Formula	Symmetry	Functional	Remark	net magnetic moment μ [Bohr magnetons per atom]
monoclinic Pb7ZnTi12O32	#8	HSE06+D3	-	0.00
orthorhombic Be2AsN3	#36	HSE06	-	0.00
orthorhombic ScAuZn	#63	r2SCAN	-	0.00
LuBiO4	P4/nbm	r²SCANh	-	0.00
monoclinic Na2AgAs2	#12	r2SCAN	-	0.00
hexagonal BaSi3O4	#190	r2SCAN	-	0.00
rhombohedral BiSb3	#166	r²SCAN+rVV10	-	0.00
rhombohedral NaOCN	#160	r2SCAN	-	0.00
triclinic Pb8Ge7MoF48	#2	PBE0	the magnetic order is undecided	0.03
Ag4TiS4	I-42m	r²SCAN+rVV10	-	0.00
triclinic Cu8In4Al4SbTe15	#1	HSEsol	-	0.00
cubic Fe3Ni2N	#213	r²SCAN+rVV10	-	1.57
Zr8In	I4/mmm	r²SCAN+rVV10	-	0.00
Ti4CN3	R-3m	PBEsol	-	0.00
orthorhombic ScTe3	#63	r²SCAN+rVV10	-	0.00
hexagonal La5Ir19P12	#189	r2SCAN	-	0.00
orthorhombic MnAg20Au15	#25	r2SCAN	the magnetic order is undecided	0.00
hexagonal LiYGe	#189	r²SCAN+rVV10	-	0.00
orthorhombic BaY4O6	#63	r2SCAN	-	0.00
tetragonal Nd5CSe4	#87	r²SCAN+rVV10	4f moments left out	0.00
tetragonal Y10C3Sb4	#139	r2SCAN	-	0.00
monoclinic TaCo2B2	#12	r2SCAN	the magnetic order is undecided	0.34
monoclinic Ba2CoTeO6	#12	r²SCAN+U	-	0.00
cubic Ba2MgSeO6	#225	r2SCAN	-	0.00
C40 WSi2	-	r2SCAN	-	0.00
antiperovskite Y3TlC	-	r²SCAN+rVV10	-	0.00
tetragonal DyCu4Ga8	#139	r2SCAN	4f moments left out	0.00
O3-type Na3BiNi2O6	-	r²SCAN+U	-	0.00
orthorhombic La3Ni3Al	#63	r2SCAN	-	0.00
CdC5N4H5Cl3	P21/c	r²SCAN+rVV10	-	0.00
orthorhombic Ti2Sn3O10	#35	r2SCAN	-	0.00
triclinic BaGa2GeSe6	#1	r²SCAN+rVV10	-	0.00